Calculations on CsI₆RbSn (F4̄3m) with GGA-PBEsol (remark: doubtful: the cell and its end members may not have kept one structure) yield a ΔH_mix relative to Cs₂SnI₆ (Fm3̄m) and Rb₂SnI₆ (Fm3̄m) of 0.191 meV atom⁻¹.